Computed values

r²SCAN run on a-SiO1.71N0.19–GaAs interface (remark: a learned potential made the glass; this method failed its lab check) finished: mass density of the insulator = 2.292 g/cm³, insulator ε_∞ = 2.270
r²SCAN run on a-La0.7Hf0.3O1.41N0.16–4H-SiC interface (remark: a learned potential made the glass) finished: mass density of the insulator = 6.841 g/cm³, insulator ε_∞ = 4.370
r²SCAN run on a-Hf0.6In0.4O1.8–GaN interface (remark: a learned potential made the glass) finished: mass density of the insulator = 8.057 g/cm³, insulator ε_∞ = 4.084
r²SCAN run on a-Si0.9Ti0.1O1.71N0.19–GaN interface (remark: a learned potential made the glass) finished: mass density of the insulator = 2.327 g/cm³, insulator ε_∞ = 2.421
r²SCAN run on amorphous Si1O1.45N0.36 on monolayer MoS2 (remark: a learned potential made the glass; this method failed its lab check) finished: mass density of the insulator = 2.407 g/cm³, insulator ε_∞ = 2.474
r²SCAN run on a-SrTiO3–GaN interface (remark: a learned potential made the glass) finished: mass density of the insulator = 3.831 g/cm³, insulator ε_∞ = 3.481
r²SCAN run on a-Mg0.7Al0.3O0.99N0.11–4H-SiC interface (remark: a learned potential made the glass) finished: mass density of the insulator = 2.856 g/cm³, insulator ε_∞ = 2.931
r²SCAN run on a-B0.5Ba0.5O0.91N0.23–GaN interface (remark: a learned potential made the glass) finished: mass density of the insulator = 3.966 g/cm³, insulator ε_∞ = 2.924
r²SCAN run on a-Ti0.6Ge0.4O2–GaN interface (remark: a learned potential made the glass) finished: mass density of the insulator = 3.232 g/cm³, insulator ε_∞ = 3.393
r²SCAN run on amorphous Si0.9Ho0.1O1.95 on GaN (remark: a learned potential made the glass) finished: mass density of the insulator = 2.855 g/cm³, insulator ε_∞ = 2.302
r²SCAN run on a-Al0.6Ta0.4O1.9–Si interface (remark: a learned potential made the glass; this method failed its lab check) finished: mass density of the insulator = 4.990 g/cm³, insulator ε_∞ = 3.123
r²SCAN run on a-Al0.5Si0.5N1.17–4H-SiC interface (remark: a learned potential made the glass) finished: mass density of the insulator = 2.800 g/cm³, insulator ε_∞ = 3.955
r²SCAN run on a-Y0.8Zr0.2O0.97N0.42–GaN interface (remark: a learned potential made the glass) finished: mass density of the insulator = 4.963 g/cm³, insulator ε_∞ = 4.703
r²SCAN run on amorphous Ta0.9Si0.1O2.45 on Ge (remark: a learned potential made the glass; this method failed its lab check) finished: mass density of the insulator = 6.318 g/cm³, insulator ε_∞ = 3.670
r²SCAN run on a-ZrO1.71N0.19–single-layer WSe2 interface (remark: a learned potential made the glass; this method failed its lab check) finished: mass density of the insulator = 5.186 g/cm³, insulator ε_∞ = 4.748
r²SCAN run on a-Hf0.8Al0.2O1.38N0.35–4H-SiC interface (remark: a learned potential made the glass) finished: mass density of the insulator = 8.332 g/cm³, insulator ε_∞ = 4.436
r²SCAN run on a-La0.7Ga0.3O1.5–4H-SiC interface (remark: a learned potential made the glass) finished: mass density of the insulator = 5.766 g/cm³, insulator ε_∞ = 3.942
r²SCAN run on a-Hf0.8Ga0.2O1.9–GaN interface (remark: a learned potential made the glass) finished: mass density of the insulator = 8.430 g/cm³, insulator ε_∞ = 4.051
r²SCAN run on amorphous HfO2 on GaN (remark: a learned potential made the glass) finished: mass density of the insulator = 8.912 g/cm³, insulator ε_∞ = 4.128
r²SCAN run on a-Ga0.6P0.4O1.9–GaN interface (remark: a learned potential made the glass) finished: mass density of the insulator = 3.236 g/cm³, insulator ε_∞ = 2.441
r²SCAN run on a-Dy0.8Al0.2O1.5–GaN interface (remark: a learned potential made the glass) finished: mass density of the insulator = 7.389 g/cm³, insulator ε_∞ = 3.602
r²SCAN run on a-PYO4–InGaAs2 interface (remark: a learned potential made the glass; this method failed its lab check) finished: mass density of the insulator = 3.632 g/cm³, insulator ε_∞ = 2.812
r²SCAN run on amorphous ScTaO4 on monolayer MoS2 (remark: a learned potential made the glass; this method failed its lab check) finished: mass density of the insulator = 5.611 g/cm³, insulator ε_∞ = 3.879
r²SCAN run on a-Hf0.8Nb0.2O2.1–4H-SiC interface (remark: a learned potential made the glass) finished: mass density of the insulator = 7.514 g/cm³, insulator ε_∞ = 4.025